Simulation summary

fcc Cu(111)/N-terminated rocksalt TaN(111)/fcc Cu(111) heterostructure with a TaN thickness of 7 atomic planes, bottom-up layer order, 13:9:13 surface meshes in the common cell, largest strain 1.5%, in-plane misorientation of close-packed rows 14° between layers 1 and 2 and 14° between layers 2 and 3, crystal axes of the two leads aligned | DFT-r2SCAN (remark: an idealized interface; a layer is distorted or partly rebuilt) | interlayer separation, lower copper to TaN 2.85 angstrom | minimum Cu-N distance at the interface between the lower Cu and the TaN 3.00 angstrom | minimum Cu-Ta distance at the interface between the lower Cu and the TaN 2.54 angstrom